According to r²SCAN, harmonic, Mg3ZnSe4 (I-42m) has a highest phonon by r2SCAN of 339 cm⁻¹, a lowest phonon among the waves that double the cell (negative if imaginary) by r2SCAN of 54 cm⁻¹ and a ratio of the lowest phonon gap's upper edge to its lower by r2SCAN (1 if there is no gap) of 1.063.